First-principles data

Compound & Space group & Case & Method & DOS within ~0.4 eV of E_F [states/eV per atom] \\
\hline
Hf3 S6 Se4 Ta2 & P3m1 & under biaxial strain of -1.2% in the (0001) plane & DFT (LDA) & 0.277 \\